Computed values

Pb₃STeSe (space group C2/m) / MACE-MPA-0 (machine-learned potential) / incompressibility: 40 GPa
Ga₃BN₂P₂ (space group P3m1), (11-20) face, 5.0 Å thick film / PET-OMat-S (machine-learned potential) / surface energy: 0.6 J/m²
SnC₂O₄ (space group C2/c), B_C, on 1 of 12 sublattice sites / HSE06 / calculated maximum gap around the Fermi energy: 3.192 eV / calculated gap between the highest occupied and lowest unoccupied levels: 0.000 eV
Mo2AsP2 (space group Cm) / LDA / calculated energy band gap: 0.0 eV